crystal & case & functional & remark & C_Q (e²qQ/h) of ⁶⁷Zn [MHz] \\
\hline
low-density a-InGaZnO$_4$ (ρ = 4.75 g/cm³) & Zn atom (bonded to 3 O; 3.62 Å from the defect) at an O vacancy holding one H (charge +1; as H on metal; the missing O was bonded to 3 In; nearest metals In at 2.0 Å, In at 2.2 Å, In at 2.3 Å, Ga at 3.2 Å and Zn at 3.6 Å) & LAK on r2SCAN geometries & such values missed their lab check; a learned potential made the glass & 51.0 \\